Crystal; System; Functional; Remark; Result
amorphous Si3N4 with 4.3×10¹⁴ cm⁻² NH2 and 4.3×10¹⁴ cm⁻² NH; "(cyclopentadienyl)tris(dimethylamido)hafnium adsorbed on a full inhibitor layer of acetic acid (bound by AcOH + NH2* → C2H3O2* + NH3; 4.3 per nm²), 1.16 nm² cell"; r2SCAN+rVV10; "one patch of a glass that a learned potential made; the slab has a lower form"; "d_min(C_molecule–H_inhibitor) 2.58 angstrom; Δz of the precursor's Hf from the undisturbed layer's top heavy atom, positive above it 2.1 angstrom; net Bader charge of the adsorbed molecule 0.03 e"
oxygen vacancy in amorphous In–Zn–O (In:Zn = 1:3); mean over samples, Fermi level at the conduction band minimum, against ½O2; DD-PBE0; "a learned potential made the glass; not checked against measurements"; E_form,min + E_mig (long-range), charge +2 3.70 eV
SiMe3Cl adsorbed on Si0.5Ge0.5(100)-(2×1), with one Cl on each dimer atom; coverage 0.82 per nm², intact; r2SCAN+rVV10; "not checked against measurements; one random arrangement of the alloy"; energy of adsorption, negative when adsorption is favorable -0.31 eV
clean Mo(110); "bis(ethylcyclopentadienyl)ruthenium adsorbed on a full inhibitor layer of butanethiol (bound by BuSH → C4H9S* + ½ H2; 5.9 per nm²), less one molecule per cell,, 1.54 nm² cell"; r2SCAN+rVV10; not checked against measurements; molecular adsorption energy (negative if bound) -0.69 eV
Ta(NMe2)5 adsorbed on a free monolayer of MoS2; coverage 0.72 per nm², intact; r2SCAN+rVV10; not checked against measurements; energy of adsorption, negative when adsorption is favorable -0.81 eV
short-circuited TaN(111)/Hf0.5Zr0.5O2(001)/TaN(111) capacitor with a polar Pca2_1 film and Ta-terminated electrodes; 8 cation planes thick, ordered alloy, rock-salt TaN strained to fit the film, abrupt single-domain model, polarization counted from cubic fluorite, polarized from bottom to top, with one O moved from the film's outermost layer into the electrode at the bottom interface, one per 79 Å², neutral cell, planes counted from the interface that the polarization points away from; r2SCAN+rVV10; "not checked against measurements; an electrode reconstructed; the defect is spread over several sites"; "Bader charge averaged over the cations in cation plane 7 2.66 e; Bader charge averaged over the cations in cation plane 8 2.16 e"
aluminum impurity at the Σ5 (310)[001] symmetric tilt boundary in fcc copper; 1.24 solute atoms per nm²; RPBE; the same calculation in r2SCAN missed its lab check; E_seg at the most stable site (reference: most stable site in bulk Cu, negative = bound) -0.10 eV
the second transition state in the aqueous oxidation of the Si-Si bond of SiH2(OH)-Si(OH)3 (a cluster model of silicon) by H2O2; "3 further explicit waters, etchant at 1 mol/L, multistep oxidation; at this point: Si-O forms, Si-Si breaks, O-O breaks and H transfer"; ωB97M-V/SMD//B3LYP-D4; -; "Wiberg bond order (WBO) of the silicon–silicon bond to the leaving group 0.70; intrinsic atomic orbital partial charge on the central silicon atom 0.93 e; IAO partial charge of the leaving silicon atom 1.43 e"
an O vacancy near the interface of SiO2 on the polar faces of 4H-SiC; 0.4 Å into the amorphous SiO2 from interface 2, the C face, (000-1), of 4H-SiC against SiO2, total charge +1, reaction: among the atoms of Si-H-C, a step that breaks C-H and forms C-Si and O-H; hybrid DFT (HSE06); "one path at one site in one model; a more direct path may be much lower; the products have a lower arrangement; not checked against measurements"; backward barrier 0.39 eV
gaseous SnHF⁻; doublet, anion of: fluorohydridotin; ωB97X-D3(BJ); -; "stockholder (Hirshfeld) charge on Sn -0.36 e; stockholder (Hirshfeld) charge on H -0.21 e; stockholder (Hirshfeld) charge on F -0.43 e; unpaired spin population on tin from Hirshfeld analysis 0.93; unpaired spin population on hydrogen from Hirshfeld analysis 0.03; unpaired spin population on fluorine from Hirshfeld analysis 0.04"
hydroxylated β-Ga2O3(010) with a terminal-OH coverage of 5.8 per nm² and a bridging-OH coverage of 5.8 per nm²; reaction O-H* + Hf(NMe2)4 → O-Hf(NMe2)3* + HNMe2 (first ligand exchange), 1.37 nm² cell; r2SCAN+rVV10; "this method missed its lab check on barriers; a barrierless path may exist; a lower path may exist; other bonds change too"; "Ea (relative to the path's starting point) 0.17 eV; relative energy of the transition state (zero = separated reactants) -1.74 eV; reverse activation energy from the adsorbed products 0.88 eV; overall reaction barrier, maximum energy rise from any state to a subsequent state, including product desorption 0.96 eV"
w-aluminium nitride; Sn substituting for Al (SnAl), charge +1, no free-carrier scattering, 1e20 defects/cm³, averaged over directions; r2SCAN + T-matrix and Boltzmann transport; "this method missed its lab check on dopants that give free carriers; the defect's scattering is probably a little low"; "lattice thermal conductivity κL at 200 K 187 W/mK; lattice thermal conductivity κL at 400 K 109 W/mK; lattice thermal conductivity κL at 600 K 78.3 W/mK"